Calculated properties

Task: estimate the rev-vdW-DF2 result for the band of the rock of CH3 bonded to C (the highest in wavenumber of 3 such; one mode per cell) at the reacting site after the step O-SiMe3* + AlMe2(OiPr) → O-AlMe(OiPr)* + SiMe4 (earlier: SiMe3(NMe2) binds at O-H and loses NMe2 as HNMe2) on α-cristobalite SiO2(101) with 4.9 single silanols per nm² (1.6 nm² cell) (remark: such values missed their lab check in r2SCAN+rVV10; the product may have lower forms).
Answer: harmonic wavenumber 1160 cm-1

Task: estimate the r2SCAN+rVV10 result for the band of the up-and-down vibration of H bonded to three Mo (mixed with the in-plane vibration of H bonded to three Mo; one mode per cell) at the reacting site before the step SiH3* → SiH2* + H* (earlier: SiH4 dissociates at its bond to H) on Mo(110) with no preadsorbed species (in-plane cell area of 1.1 nm²) (remark: such values missed their lab check in r2SCAN+rVV10).
Answer: harmonic wavenumber 1227 cm-1 and harmonic wavenumber with D in place of H 871 cm-1

Q: What does r2SCAN+rVV10 give for the band of the antisymmetric C-H stretch of CH3 bonded to O (6 modes per cell) at the reacting site after the step Si-H* + Hf(OMe)4 → Si-Hf(OMe)3* + MeOH on Si(100)-(2×1), with one H on each dimer atom (1.2 nm² cell) (remark: the product may have lower forms)?
A: The harmonic wavenumber (intensity-weighted mean) is 3057 cm-1, the anharmonic wavenumber (Morse estimate) is 2923 cm-1 and the harmonic wavenumber with D in place of H is 2268 cm-1.

Q: What does r2SCAN+rVV10 give for the band of the bend of OH bonded to two Hf (mixed with the antisymmetric Hf-O stretch of O bonded to three Hf; the 3rd highest in wavenumber of 4 such; one mode per cell) at the reacting site after the step O-HfCl3* + H2O → O-HfCl2(OH)* + HCl (earlier: HfCl4 binds at O-H and loses Cl as HCl) on hydroxylated m-HfO2(-111) with 2.3 terminal and 2.3 bridging OH groups per nm² (in-plane cell area of 1.3 nm²) (remark: such values missed their lab check in r2SCAN+rVV10; the product may have lower forms)?
A: The harmonic wavenumber is 674 cm-1 and the harmonic wavenumber with D in place of H is 525 cm-1.

Task: estimate the DFT-PBEsol result for the band of the N-H stretch of weakly hydrogen-bonded NH bonded to two Si (one mode per cell) at the reacting site before the step N-H* + N-HfCl3* → (N)2HfCl2* + HCl (earlier: HfCl4 binds at N-H and loses Cl as HCl) on (0001) surface of β-Si3N4 bearing 6.0 NH2 and 6.0 NH per square nanometer (in-plane cell area of 1.5 nm²) (remark: such values missed their lab check in r2SCAN+rVV10).
Answer: harmonic wavenumber 3383 cm-1

Q: What does DFT-PBEsol give for the band of the antisymmetric deformation of CH3 bonded to C (mixed with the scissor of CH2 bonded to C and N; 4 modes per cell) at the reacting site before the step O-SiH2(NEt2)* + H2O → O-SiH2(OH)* + HNEt2 (earlier: SiH2(NEt2)2 binds at O-H and loses NEt2 as HNEt2) on a-InGaZnO4 terminated by OH at an areal density of 6.9 nm⁻² (in-plane cell area of 1.2 nm²) (remark: such values missed their lab check in r2SCAN+rVV10; one small patch, and a learned potential made the glass)?
A: The harmonic wavenumber (intensity-weighted mean) is 1411 cm-1.

Q: What does r2SCAN+rVV10 give for the band of the antisymmetric C-H stretch of CH3 bonded to Ga (4 modes per cell) at the reacting site after the step GaMe3 → GaMe2* + Me* on bare Ru(0001) (1.0 nm² cell) (remark: such values missed their lab check in r2SCAN+rVV10; the product may have lower forms)?
A: The harmonic wavenumber (intensity-weighted mean) is 3110 cm-1, the anharmonic wavenumber (Morse estimate) is 2981 cm-1 and the harmonic wavenumber with D in place of H is 2303 cm-1.

Q: What does r2SCAN+rVV10 give for the band of the symmetric Al-F stretch of F bonded to two Al (mixed with the skeletal bend at Al bonded to three F and three O; one mode per cell) on fluorinated α-Al2O3(0001), with 15.3 bridging F per nm² (1.4 nm² cell) (remark: such values missed their lab check in r2SCAN+rVV10; less sure, as it couples to atoms that were held)?
A: The harmonic wavenumber is 744 cm-1.

Task: estimate the r2SCAN+rVV10 result for the band of the symmetric C-H stretch of CH3 bonded to C (one mode per cell) at the reacting site after the step Ru(EtCp)2 → C14H17Ru* + H* (Ru(EtCp)2 dissociates at a C-H bond of an ethyl's CH3) on Ir(111) with no preadsorbed species (in-plane cell area of 1.0 nm²) (remark: such values missed their lab check in r2SCAN+rVV10; the product may have lower forms).
Answer: harmonic wavenumber 2994 cm-1, anharmonic wavenumber (Morse estimate) 2864 cm-1 and harmonic wavenumber with D in place of H 2150 cm-1

Q: What does r2SCAN+rVV10 give for the band of the rock of CH3 bonded to Si (the 3rd highest in wavenumber of 3 such; one mode per cell) at the reacting site before the step SiMe3* → SiMe2* + Me* (earlier: SiMe3(NMe2) dissociates at its bond to NMe2) on Al(111) with no preadsorbed species (in-plane cell area of 1.1 nm²) (remark: such values missed their lab check in r2SCAN+rVV10)?
A: The harmonic wavenumber is 667 cm-1 and the harmonic wavenumber with D in place of H is 501 cm-1.